Simulation summary

We ran LAK on r²SCAN geometries on a Zn atom (bonded to 4 O; 3.84 Å from the defect) at an O vacancy holding one H (charge -1; as H on metal; the missing O was bonded to 3 In and 1 Zn; nearest metals In at 2.0 Å, Zn at 2.4 Å, In at 2.4 Å, In at 2.5 Å and Zn at 2.9 Å) in amorphous phase of In-Ga-Zn-O with 2:1:3 cation stoichiometry (remark: such values missed their lab check; a learned potential made the glass; metals trap two of the electrons, and in HSE06 such forms are almost never as stable as charge +1; includes a lasting rearrangement of the glass) and found that its ⁶⁷Zn NQCC (C_Q) is 46.3 MHz.

We ran HSE06 on r²SCAN geometries on a Zn atom (bonded to 5 O; 2.93 Å from the defect) at interstitial H (charge +1; as a hydroxyl; nearest metals Zn at 2.4 Å, In at 2.5 Å, In at 2.6 Å, In at 2.7 Å and Zn at 2.8 Å) in amorphous indium-zinc oxide (2:1 In:Zn) (remark: such values missed their lab check; a learned potential made the glass) and found that its ⁶⁷Zn NQCC (C_Q) is -11.1 MHz.

When a Zn atom (bonded to 4 O at 1.92 to 2.05 Å) in amorphous indium-zinc oxide (1:2 In:Zn) (quenched sample no. 6, free of defects) is calculated with HSE06 on r²SCAN geometries (remark: such values missed their lab check; a learned potential made the glass; the sign means little, as η is near 1), the ⁶⁷Zn NQCC (C_Q) is -16.6 MHz.

We ran HSE06 on r²SCAN geometries on a Zn atom (bonded to 4 O at 1.88 to 2.01 Å) in amorphous gallium-zinc oxide (2:1 Ga:Zn) (quenched sample no. 7, free of defects) (remark: such values missed their lab check; a learned potential made the glass) and found that its ⁶⁷Zn NQCC (C_Q) is -28.7 MHz.

We ran LAK on r²SCAN geometries on a Zn atom (bonded to 4 O; 2.77 Å from the defect) at an O vacancy holding two H (charge +2; as one H on metal and a hydroxyl; the missing O was bonded to 2 In and 1 Zn; nearest metals In at 1.8 Å, Zn at 2.5 Å, Zn at 2.7 Å, In at 2.8 Å and Zn at 3.2 Å) in amorphous phase of In-Ga-Zn-O with 2:1:2 cation stoichiometry (remark: such values missed their lab check; a learned potential made the glass; the structure isn't a minimum in HSE06; includes a lasting rearrangement of the glass) and found that its ⁶⁷Zn NQCC (C_Q) is -22.5 MHz.

We ran DFT (r2SCAN) on a Zn atom (bonded to 4 O; to 5 O without the defect; 2.35 Å from the defect) at an O vacancy (charge 0; the missing O was bonded to 2 Ga and 2 Zn; nearest metals Ga at 1.2 Å, Ga at 1.6 Å, Zn at 2.4 Å, Zn at 2.4 Å and Zn at 3.4 Å) in amorphous Ga-Zn oxide (Ga:Zn = 1:1) (remark: such values missed their lab check; a learned potential made the glass) and found that its ⁶⁷Zn NQCC (C_Q) is 16.1 MHz and its EFG asymmetry parameter η is 0.18.

When a Zn atom (bonded to 3 O; to 4 O without the defect; 2.57 Å from the defect) at an O vacancy (charge 0; the missing O was bonded to 1 Ga and 3 Zn; nearest metals Zn at 1.4 Å, Ga at 1.6 Å, Zn at 2.4 Å, Zn at 2.6 Å and Zn at 3.3 Å) in amorphous phase of In-Ga-Zn-O with 1:3:6 cation stoichiometry is calculated with DFT (r2SCAN) (remark: such values missed their lab check; a learned potential made the glass; includes a lasting rearrangement of the glass), the ⁶⁷Zn NQCC (C_Q) is 36.9 MHz and the EFG asymmetry parameter η is 0.78.

When a Zn atom (bonded to 4 O; 3.02 Å from the defect) at an O vacancy holding one H (charge +1; as H on metal; the missing O was bonded to 3 Ga; nearest metals Ga at 1.8 Å, Ga at 1.9 Å, Ga at 2.5 Å, Zn at 3.4 Å and Zn at 3.6 Å) in amorphous gallium-zinc oxide (1:2 Ga:Zn) is calculated with HSE06 on r²SCAN geometries (remark: such values missed their lab check; a learned potential made the glass; includes a lasting rearrangement of the glass), the ⁶⁷Zn NQCC (C_Q) is 11.7 MHz.

When a Zn atom (bonded to 4 O; 3.36 Å from the defect) at interstitial H (charge -1; as H on metal; nearest metals Ga at 1.8 Å, In at 1.9 Å, Ga at 3.1 Å, Ga at 3.3 Å and Ga at 3.3 Å) in amorphous phase of In-Ga-Zn-O with 1:3:2 cation stoichiometry is calculated with HSE06 on r²SCAN geometries (remark: such values missed their lab check; a learned potential made the glass; usually not the lowest form at this charge; includes a lasting rearrangement of the glass), the ⁶⁷Zn NQCC (C_Q) is 33.1 MHz.

When a Zn atom (bonded to 4 O; 3.63 Å from the defect) at interstitial H (charge +1; as a hydroxyl; nearest metals Zn at 2.4 Å, Zn at 2.5 Å, In at 2.6 Å, In at 2.9 Å and Zn at 2.9 Å) in amorphous indium-zinc oxide (1:3 In:Zn) is calculated with LAK on r²SCAN geometries (remark: such values missed their lab check; a learned potential made the glass; includes a lasting rearrangement of the glass), the ⁶⁷Zn NQCC (C_Q) is 17.6 MHz.

When a Zn atom (bonded to 4 O; 3.25 Å from the defect) at an O vacancy holding one H (charge -1; as H on metal; the missing O was bonded to 4 Zn; nearest metals Zn at 1.9 Å, Zn at 2.0 Å, Zn at 2.1 Å, Zn at 2.2 Å and Zn at 3.4 Å) in amorphous gallium-zinc oxide (1:5 Ga:Zn) is calculated with DFT (r2SCAN) (remark: such values missed their lab check; a learned potential made the glass; it may ionize in a larger cell; metals trap two of the electrons, and in HSE06 such forms are almost never as stable as charge +1), the ⁶⁷Zn NQCC (C_Q) is 16.3 MHz and the EFG asymmetry parameter η is 0.23.

We ran HSE06 on r²SCAN geometries on a Zn atom (bonded to 4 O; 3.45 Å from the defect) at an O vacancy holding one H (charge +1; as H on metal; the missing O was bonded to 1 In and 2 Ga; nearest metals Ga at 1.6 Å, Ga at 2.8 Å, In at 2.8 Å, In at 2.9 Å and Zn at 3.2 Å) in amorphous phase of In-Ga-Zn-O with 1:2:1 cation stoichiometry (remark: such values missed their lab check; a learned potential made the glass) and found that its ⁶⁷Zn NQCC (C_Q) is 25.2 MHz.

When a Zn atom (bonded to 4 O; 3.14 Å from the defect) at interstitial H (charge -1; as a hydroxyl; nearest metals Zn at 2.5 Å, Zn at 2.7 Å, Zn at 2.8 Å, Zn at 2.8 Å and Ga at 3.0 Å) in amorphous phase of In-Ga-Zn-O with 1:1:4 cation stoichiometry is calculated with LAK on r²SCAN geometries (remark: such values missed their lab check; a learned potential made the glass; metals trap two of the electrons, and in HSE06 such forms are almost never as stable as charge +1; the sign means little, as η is near 1), the ⁶⁷Zn NQCC (C_Q) is -13.4 MHz.

We ran HSE06 on r²SCAN geometries on a Zn atom (bonded to 4 O; 3.63 Å from the defect) at interstitial H (charge -1; as H on metal; nearest metals In at 1.8 Å, In at 2.0 Å, Zn at 2.5 Å, Zn at 2.7 Å and In at 2.9 Å) in amorphous phase of In-Ga-Zn-O with 5:1:3 cation stoichiometry (remark: such values missed their lab check; a learned potential made the glass; usually not the lowest form at this charge) and found that its ⁶⁷Zn NQCC (C_Q) is 21.7 MHz.

When a Zn atom (bonded to 4 O and 1 H; to 4 O without the defect; 2.16 Å from the defect) at interstitial H (charge -1; as H on metal; nearest metals In at 1.8 Å, Zn at 2.2 Å, In at 2.8 Å, In at 3.2 Å and In at 3.2 Å) in amorphous In-Ga-Zn oxide (In:Ga:Zn = 10:1:1) is calculated with HSE06 on r²SCAN geometries (remark: such values missed their lab check; a learned potential made the glass; usually not the lowest form at this charge; includes a lasting rearrangement of the glass), the ⁶⁷Zn NQCC (C_Q) is -18.4 MHz.

When a Zn atom (bonded to 4 O at 1.92 to 2.04 Å) in amorphous indium-zinc oxide (1:5 In:Zn) (quenched sample no. 4, free of defects) is calculated with DFT (r2SCAN) (remark: such values missed their lab check; a learned potential made the glass), the ⁶⁷Zn NQCC (C_Q) is 23.0 MHz and the EFG asymmetry parameter η is 0.35.